Calculated properties

Q: What does DFT (PBE) give for the point defect C_Si (q = 0) in Si4GeC3 (space group P-43m, no. 215) (32-atom cell, from the pure elements)?
A: The E_f is 3.11 eV.

Q: What does DFT (PBE) give for the point defect As_i (q = 0) in palladium arsenide PdAs2 (space group I4/mmm, no. 139) (27-atom cell, As-rich) (remark: doubtful: it includes the strain energy of another functional's geometry)?
A: The E_f is 2.88 eV.

Q: What does DFT (PBEsol) give for the point defect Si_i (q = 0) in YScSi2O7 (space group C2, no. 5) (33-atom cell, from the pure elements)?
A: The E_f is 4.74 eV.

Task: estimate the DFT (PBEsol) result for a neutral Sn vacancy in Heusler LiAg2Sn (space group Fm-3m) (32-atom cell, from the pure elements) (remark: doubtful).
Answer: E_f 1.85 eV

Task: estimate the DFT (PBE) result for the point defect V_Sn (q = 0) (site 1 of 2) in intermetallic Ni3AgCu2Sn2 (space group Cmmm, no. 65) (32-atom cell, from the pure elements).
Answer: E_f 1.79 eV

Task: estimate the DFT (PBE) result for the point defect V_Cd (q = 0) in ordered CdS0.5Se0.5 (space group P-4m2, no. 115) (32-atom cell, from the pure elements).
Answer: E_f 3.61 eV

Q: What does PET-OMat-S (machine-learned potential) give for the point defect Cd_Hg (q = 0) in CdHgSSe (space group R3m, no. 160) (28-atom cell, from the pure elements)?
A: The E_f is -0.99 eV.

Q: What does DFT-LDA give for a neutral S-on-Se antisite (site 1 of 5) in Zr2Sn2S3Se5 (space group P1) (24-atom cell, from the pure elements) (remark: doubtful: it includes the strain energy of another functional's geometry)?
A: The E_f is -0.31 eV.

Task: estimate the optB86b-vdW result for the point defect H_i (q = 0) in hexagonal diamond Si (space group P63/mmc, no. 194) (36-atom cell, from the pure elements) (remark: doubtful: it includes the strain energy of another functional's geometry).
Answer: E_f 1.60 eV

Task: estimate the PET-OMat-S (machine-learned potential) result for a neutral Sb interstitial in Pd2BiSb (space group P-6m2) (32-atom cell, from the pure elements).
Answer: E_f 1.44 eV

Task: estimate the r2SCAN+rVV10 result for a neutral Te interstitial in 2H-MoTe2 (space group P63/mmc) (24-atom cell, Te-rich) (remark: doubtful: the cells may differ in a second way, such as a distortion that only some of them made, so their differences needn't come from the stated change).
Answer: E_f 2.70 eV

Q: What does DFT-LDA give for a neutral Y-on-In antisite in Y3InP4 (space group Pm-3m) (32-atom cell, from the pure elements) (remark: doubtful: it includes the strain energy of another functional's geometry)?
A: The E_f is -3.69 eV.

Q: What does PET-OMat-S+D3(BJ) (machine-learned potential) give for the point defect Ga_P (q = 0) in Ga3AlPAs3 (space group Pm, no. 6) (32-atom cell, from the pure elements)?
A: The E_f is 2.49 eV.

Q: What does r2SCAN meta-GGA give for the point defect H_i (q = 0) in sylvanite (AuAgTe4) (24-atom cell, from the pure elements) (remark: doubtful: it includes the strain energy of another functional's geometry)?
A: The E_f is 0.94 eV.

Q: What does DFT (PBEsol) give for the point defect V_Si (q = 0) in HfTiGe2Si2 (space group F222, no. 22) (36-atom cell, from the pure elements)?
A: The E_f is 2.41 eV.

Q: What does r2SCAN meta-GGA give for the point defect V_Hf (q = 0) in ordered Hf0.5Zr0.5O2 (space group P-4m2, no. 115) (24-atom cell, from the pure elements) (remark: doubtful: it includes the strain energy of another functional's geometry)?
A: The E_f is 17.17 eV.